DFT results

When K2MoI4O14 (No. 15) is calculated with DFT-r2SCAN, the electrons per atom (filled shells, O 2p) is 4.9 and the band centre from the valence band top (filled shells, O 2p) is -2.12 eV.

When C9H21Bi (No. 7) is calculated with r2SCAN+rVV10, the electrons per atom (filled shells, C 2p) is 3.3, the band centre from the valence band top (filled shells, C 2p) is -4.80 eV, the electrons per atom (filled shells, Bi 6s) is 1.7, the band centre from the valence band top (filled shells, Bi 6s) is -8.76 eV, the electrons per atom (filled shells, Bi 6p) is 2.7 and the band centre from the valence band top (filled shells, Bi 6p) is -1.06 eV.

We ran r2SCAN+U on NaMgNpCl6 (No. 163) and found that its electrons per atom (filled shells, Np 6d) is 1.6, its electrons per atom (filled shells, Np 5f) is 4.2, its band centre from the valence band top (filled shells, Np 5f) is -0.19 eV, its electrons per atom (filled shells, Cl 3p) is 5.6 and its band centre from the valence band top (filled shells, Cl 3p) is -3.11 eV.

When CsCu2I2Cl (No. 11) is calculated with r2SCAN+rVV10, the electrons per atom (filled shells, Cl 3p) is 5.7 and the band centre from the valence band top (filled shells, Cl 3p) is -3.59 eV.

We ran DFT-r2SCAN on Y2Rh5SnSi2 (No. 127) and found that its electrons per atom (filled shells, Sn 5p) is 2.7, its band centre from the Fermi level (filled shells, Sn 5p) is -3.70 eV, its electrons per atom (filled shells, Si 3p) is 2.7 and its band centre from the Fermi level (filled shells, Si 3p) is -4.72 eV.

When PuMnRuSi2 (No. 119) is calculated with DFT-r2SCAN, the electrons per atom (filled shells, Ru 4d) is 7.5, the band centre from the Fermi level (filled shells, Ru 4d) is -2.52 eV, the electrons per atom (filled shells, Si 3p) is 2.8 and the band centre from the Fermi level (filled shells, Si 3p) is -3.30 eV.

We ran DFT-r2SCAN on LaAu3Si2 (C2/m) and found that its electrons per atom (filled shells, Si 3p) is 3.1 and its band centre from the Fermi level (filled shells, Si 3p) is -3.63 eV.

We ran DFT-r2SCAN on PdPt2Ga2 (R-3m) and found that its electrons per atom (filled shells, Pd 4d) is 9.3, its band centre from the Fermi level (filled shells, Pd 4d) is -3.43 eV, its electrons per atom (filled shells, Pt 5d) is 9.0, its band centre from the Fermi level (filled shells, Pt 5d) is -3.52 eV, its electrons per atom (filled shells, Ga 4s) is 1.1 and its band centre from the Fermi level (filled shells, Ga 4s) is -7.51 eV.

When La3Np2O10 (No. 2) is calculated with r2SCAN+U, the electrons per atom (filled shells, Np 5f) is 3.5, the band centre from the valence band top (filled shells, Np 5f) is -1.77 eV, the electrons per atom (filled shells, O 2p) is 4.6 and the band centre from the valence band top (filled shells, O 2p) is -2.57 eV.

When Nb4GaC2N (P-6m2) is calculated with DFT-r2SCAN, the electrons per atom (filled shells, C 2p) is 3.2, the band centre from the Fermi level (filled shells, C 2p) is -5.06 eV, the electrons per atom (filled shells, N 2p) is 4.1 and the band centre from the Fermi level (filled shells, N 2p) is -5.11 eV.

When Rb5UO6 (C2/m) is calculated with DFT-r2SCAN, the electrons per atom (filled shells, O 2p) is 4.8 and the band centre from the valence band top (filled shells, O 2p) is -1.47 eV.

When HfNi4Si2 (No. 136) is calculated with DFT-r2SCAN, the electrons per atom (filled shells, Hf 5d) is 3.2, the band centre from the Fermi level (filled shells, Hf 5d) is -3.03 eV, the electrons per atom (filled shells, Ni 3d) is 8.9, the band centre from the Fermi level (filled shells, Ni 3d) is -2.31 eV, the electrons per atom (filled shells, Si 3p) is 3.2 and the band centre from the Fermi level (filled shells, Si 3p) is -4.31 eV.